DFT results

Calculations on Cs3K2P4 [C2/m, No. 12] with r2SCAN+rVV10 yield a formation energy per atom of -0.5 eV per atom.
Calculations on Sc3ZrSi8 [Pmm2, No. 25] with r2SCAN meta-GGA yield a principal component of the electric field gradient at the zirconium site of 1.04 ×10²¹ V/m², a ηQ(Zr) of 0.94, a magnitude of CQ(Zr) of 4.42 MHz and a highest Zr NQR frequency of 1.18 MHz.
With r2SCAN meta-GGA, we obtain for SrPt2Si [P6222, No. 180] a DOS(EF) of 0.35 per eV per atom.
Calculations on CuAuO2 [R-3m, No. 166] with HSE06 hybrid DFT yield a calculated E_gap of 0.0 eV.
With r2SCAN meta-GGA, we obtain for LaCe2Pd4Si4 [Immm] a Ce 4f orbital occupancy per atom of 1.1, a mean energy of the filled cerium 4f states measured from the Fermi level of -0.37 eV, a Pd 4d orbital occupancy per atom of 9.2, a mean energy of the filled palladium 4d states measured from the Fermi level of -3.76 eV, a Si 3p orbital occupancy per atom of 2.9 and a mean energy of the filled silicon 3p states measured from the Fermi level of -2.83 eV.
With HSE06 hybrid DFT, we obtain for ordered CuGa0.5Al0.5SeS [C2, No. 5] a calculated smallest direct band-gap energy Eg,dir of 2.18 eV and a calculated band gap including spin-orbit coupling of 2.17 eV.
Calculations on Y4MgZn2Ga [R-3m, No. 166] with r2SCAN meta-GGA yield a shear modulus G of 35.0 GPa, an elastic modulus of 88.1 GPa, a Poisson's coefficient ν of 0.26, a crystal density of 5.06 g/cm³, a B of 60.3 GPa and a universal anisotropy of 0.55.
Calculations on α-AgNpO2(SeO3) with r2SCAN+U yield a max. atomic-sphere spin moment ms of 1.61 μB and a ΔE (lowest non-altermagnetic order minus lowest altermagnetic order) of -0.1 meV per magnetic atom.
Calculations on CsPtOsO6 [Imma] with r2SCAN meta-GGA yield a minimum osmium–oxygen bond distance d_min of 1.87 Å, a minimum platinum–oxygen bond distance d_min of 1.96 Å and a minimum cesium–oxygen bond distance d_min of 3.03 Å.
With r2SCAN meta-GGA, we obtain for TiMnGe [P-62m, No. 189] a μ_Ti of -0.68 μB and a μ_Mn of 3.38 μB.
Calculations on TiNb2Si6 [C222, No. 21] with r2SCAN meta-GGA yield an ωp of 3.75 eV, an rms Fermi velocity ⟨v_F²⟩^(1/2) of 5.70 ×10⁵ m/s, a resistivity–mean free path product (ρλ) of 22.5 ×10⁻¹⁶ Ω m², a lowest plasma frequency ωp of 3.42 eV, a plasma frequency along the direction where it is highest of 4.14 eV and a ρλ along the most favorable axis of 20.9 ×10⁻¹⁶ Ω m².
With r2SCAN meta-GGA, we obtain for Y3Cu3Zn [C2/m, No. 12] a cell volume per atom of 20 A^3/atom.
Calculations on Pd4Pt3Au [C2/m, No. 12] with r2SCAN meta-GGA yield a μ0M of 0.22 T and a spin polarization at the Fermi level of -41 %.
With r2SCAN+rVV10, we obtain for HoIBr2 [C2/m, No. 12] a me* (2° from [101]) of 0.63 mₑ, an electron m* (∥ b) of 0.64 mₑ and a me* (4° from [10−1]) of 2.2 mₑ.
Calculations on Sc3CoCu2 [Cmmm] with r2SCAN meta-GGA yield a scandium 3d density of states at the Fermi energy per eV per scandium atom of 0.70, a cobalt 3d density of states at the Fermi energy per eV per cobalt atom of 0.26 and a copper 3d density of states at the Fermi energy per eV per copper atom of 0.13.
Calculations on Sc3Ge5 [Fdd2, No. 43] with r2SCAN meta-GGA yield a Sc 3d orbital occupancy per atom of 2.0, a mean energy of the filled scandium 3d states measured from the Fermi level of -2.13 eV, a Ge 4s orbital occupancy per atom of 1.4, a mean energy of the filled germanium 4s states measured from the Fermi level of -8.97 eV, a Ge 4p orbital occupancy per atom of 2.9 and a mean energy of the filled germanium 4p states measured from the Fermi level of -3.65 eV.
With r2SCAN meta-GGA, we obtain for ZrV3C [Pnma, No. 62] an interband ε2 at 0.5 eV of 79, an interband ε2 at 0.75 eV of 49, an interband ε2 at 1 eV of 36, an interband ε2 at 1.25 eV of 31, an interband ε2 at 1.5 eV of 28 and an interband ε2 at 2 eV of 23.
With HSE06 hybrid DFT, we obtain for K2GaSbBr6 [R3] a calculated E_gap of 1.4 eV.
Calculations on La2YCu2Al7 [R-3m, No. 166] with r2SCAN meta-GGA yield a formation energy per atom of -0.5 eV per atom.
Calculations on RbEuF3 [R-3c, No. 167] with r2SCAN meta-GGA yield a minimum europium–fluorine bond distance d_min of 2.40 Å and a minimum rubidium–fluorine bond distance d_min of 2.79 Å.
With r2SCAN meta-GGA, we obtain for Y6Cu2Al [Immm, No. 71] an unscreened Drude plasma frequency ħω_p of 1.86 eV, a lowest bare plasma energy over all polarisations of 1.75 eV, a position of the lowest plasmon resonance of 12.62 eV, a plasmonic quality factor −ε1/ε2 at 633 nm of 0.36, a solar energy absorption of an opaque layer of 42 % and a visible light transmittance of a 10 nm film of 33 %.
With r2SCAN meta-GGA, we obtain for Ba2In [I4/mmm, No. 139] a 400–700 nm absorption cross section per volume of a sphere in water in the small-particle limit of 36 μm²/μm³ and a 700–1350 nm absorption cross section per volume of a sphere in water in the small-particle limit of 9.4 μm²/μm³.
Calculations on Ca4Ni3Zn [Pmm2, No. 25] with r2SCAN meta-GGA yield a L* value of 78, a CIE a* of 0.00, a CIELAB yellow-blue coordinate b* of -1 and a C* of 1.
With r2SCAN meta-GGA, we obtain for Zr2Co2Al [P4/mbm, No. 127] an interband ε2 at 0.5 eV of 79, an interband ε2 at 0.75 eV of 52, an interband ε2 at 1 eV of 35, an interband ε2 at 1.25 eV of 30, an interband ε2 at 1.5 eV of 32 and an interband ε2 at 2 eV of 25.